DFT (PBEsol) run on tetragonal Bi2O2Te [I4/mmm, #139], Mg(Bi), Mg doping level: 10% finished: mean density of states in a window of roughly ±0.4 eV centred on EF = 0.160 states/eV per atom
r2SCAN+SOC run on LaCu5 [F-43m], neutral Cu vacancy (6-fold site), 24-atom cell finished: mean density of states in a window of roughly ±0.4 eV centred on EF = 0.459 states/eV per atom
DFT (PBEsol) run on tetragonal La2Ir4GaAs3 [P-4m2, #115], Ir(La)^0, 30 atoms/cell finished: mean density of states in a window of roughly ±0.4 eV centred on EF = 0.517 states/eV per atom
HSE06 hybrid DFT run on monoclinic Mo3Al8 [C2/m, #12], Au(Al) (site 4 of 4), 1/24 substitution finished: mean density of states in a window of roughly ±0.4 eV centred on EF = 0.184 states/eV per atom
r2SCAN meta-GGA run on monoclinic Ta9Mo [C2/m, #12] finished: mean density of states in a window of roughly ±0.4 eV centred on EF = 1.156 states/eV per atom
rev-vdW-DF2 run on trigonal La3Pt2NiIn3 [P31m, #157], Ni(Pt)^0, 27 atoms/cell finished: mean density of states in a window of roughly ±0.4 eV centred on EF = 0.696 states/eV per atom
TM run on tetragonal Ca8Sb5Te [I-4, #82], V(Sb)^0 (site 1 of 2), 28 atoms/cell (remark: doubtful: the average over energy may be far from the value at the Fermi level itself, and can even change the other way) finished: mean density of states in a window of roughly ±0.4 eV centred on EF = 0.108 states/eV per atom
DFT (PBEsol) run on cubic Pb2TiNbO6 [Fm-3m, #225], Bi(Pb), 1/8 substitution finished: mean density of states in a window of roughly ±0.4 eV centred on EF = 0.342 states/eV per atom
DFT (PBEsol) run on tetragonal Pd9In2Sb [P4/mmm, #123] finished: mean density of states in a window of roughly ±0.4 eV centred on EF = 0.604 states/eV per atom
SOGGA run on orthorhombic Sc4Ru3Rh [Fmmm, #69] finished: mean density of states in a window of roughly ±0.4 eV centred on EF = 0.758 states/eV per atom
HISS run on NiCu3 [C2/m], neutral He interstitial, 32-atom cell finished: mean density of states in a window of roughly ±0.4 eV centred on EF = 0.225 states/eV per atom
r2SCAN+D3(BJ) run on orthorhombic Ti3SiO [Cmcm, #63], N(O), 1/6 substitution finished: mean density of states in a window of roughly ±0.4 eV centred on EF = 0.461 states/eV per atom
HSE03+SOC run on TiSi2 [P3212], Bi substituting for Ti, 1 in 9 finished: mean density of states in a window of roughly ±0.4 eV centred on EF = 0.337 states/eV per atom
TM run on TiV3C2P2 [P3m1], As substituting for P (next to 3 Ti and 3 V), 1 in 8 finished: mean density of states in a window of roughly ±0.4 eV centred on EF = 0.389 states/eV per atom
DFT (PBEsol) run on cubic Pt7Cu [Fm-3m, #225], Sc(Pt) (next to 12 Pt), 1/28 substitution finished: mean density of states in a window of roughly ±0.4 eV centred on EF = 1.066 states/eV per atom
DFT (PBEsol) run on tetragonal ScFe4As2 [P4_2/mnm, #136] finished: mean density of states in a window of roughly ±0.4 eV centred on EF = 0.999 states/eV per atom, spin polarization near the Fermi level = 3.14 %, VRH shear modulus G = 78.64 GPa, isotropic Young's modulus in the Voigt–Reuss–Hill (VRH) scheme = 204.7 GPa, elastic stiffness constant C11 = 267.6 GPa, elastic stiffness constant C12 = 151.3 GPa
DFT-LDA run on orthorhombic Sc5Ge2Te2 [Cmce, #64] finished: mean density of states in a window of roughly ±0.4 eV centred on EF = 0.829 states/eV per atom
DFT (PBEsol) run on orthorhombic Ti2Rh5Si [Pbam, #55], Si(Rh)^0 (next to 6 Rh, 2 Si and 4 Ti), 32 atoms/cell finished: mean density of states in a window of roughly ±0.4 eV centred on EF = 0.394 states/eV per atom
r2SCAN meta-GGA run on rhombohedral PdCu [R-3m, #166] finished: mean density of states in a window of roughly ±0.4 eV centred on EF = 0.509 states/eV per atom
r2SCAN meta-GGA run on CuRh2O4 [Fd-3m], Se substituting for O, 1 in 16 finished: mean density of states in a window of roughly ±0.4 eV centred on EF = 0.658 states/eV per atom, spin polarization near the Fermi level = -38.07 %, total spin magnetic moment of the cell = 3.879 μB, maximum spin magnetic moment on a single atom = 0.408 μB
DFT (PBEsol) run on rhombohedral PtNiPb2O6 [R3, #146], V(O)^0 (site 2 of 2), 40 atoms/cell (remark: not the ground state) finished: mean density of states in a window of roughly ±0.4 eV centred on EF = 0.464 states/eV per atom, spin polarization near the Fermi level = -1.25 %, total spin magnetic moment of the cell = 5.488 μB, maximum spin magnetic moment on a single atom = 1.294 μB
vdW-DF2 run on MoAl12 [Im-3], Nb substituting for Mo, 1 in 4 (remark: doubtful) finished: mean density of states in a window of roughly ±0.4 eV centred on EF = 0.369 states/eV per atom
MS-B86bl run on infinite-layer CaCuO2 finished: mean density of states in a window of roughly ±0.4 eV centred on EF = 0.168 states/eV per atom
DFT (PBEsol) run on trigonal Pt2Al3 [P-3m1, #164], Co(Al) (6-fold site), 1/18 substitution finished: mean density of states in a window of roughly ±0.4 eV centred on EF = 0.323 states/eV per atom, spin polarization near the Fermi level = -28.91 %, total spin magnetic moment of the cell = 2.173 μB, maximum spin magnetic moment on a single atom = 1.791 μB
SCAN+rVV10 run on tetragonal ZrTi2Pt9 [P4/mmm, #123], Ta(Ti), 1/4 substitution (remark: doubtful: the average over energy may be far from the value at the Fermi level itself, and can even change the other way) finished: mean density of states in a window of roughly ±0.4 eV centred on EF = 0.674 states/eV per atom
optPBE-vdW run on Fe4CoPd2Ni [P4/mmm] finished: mean density of states in a window of roughly ±0.4 eV centred on EF = 0.972 states/eV per atom, spin polarization near the Fermi level = -41.74 %, maximum spin magnetic moment on a single atom = 2.678 μB
r2SCAN meta-GGA run on trigonal TiHf4NbC6 [P3m1, #156], C(i)^0, 48 atoms/cell finished: mean density of states in a window of roughly ±0.4 eV centred on EF = 0.198 states/eV per atom
r2SCAN+D3(BJ) run on SrCuO2 [Cmcm] finished: mean density of states in a window of roughly ±0.4 eV centred on EF = 0.174 states/eV per atom
HSE06 hybrid DFT run on tetragonal MgY2Ni [P4/mmm, #123] finished: mean density of states in a window of roughly ±0.4 eV centred on EF = 0.575 states/eV per atom, VRH shear modulus G = 25.43 GPa, isotropic Young's modulus in the Voigt–Reuss–Hill (VRH) scheme = 65.71 GPa, elastic stiffness constant C11 = 114.8 GPa, elastic stiffness constant C12 = 25.99 GPa, elastic stiffness constant C13 = 40.67 GPa
HSE12 run on orthorhombic HfZr5GaSb2 [Amm2, #38] finished: mean density of states in a window of roughly ±0.4 eV centred on EF = 0.276 states/eV per atom
DFT-LDA run on tetragonal MgMo2Si2 [P4/mbm, #127], O(i)^0, 30 atoms/cell finished: mean density of states in a window of roughly ±0.4 eV centred on EF = 0.334 states/eV per atom
DFT (PBEsol) run on tetragonal LuCuAs2 [P4/nmm, #129] finished: mean density of states in a window of roughly ±0.4 eV centred on EF = 0.248 states/eV per atom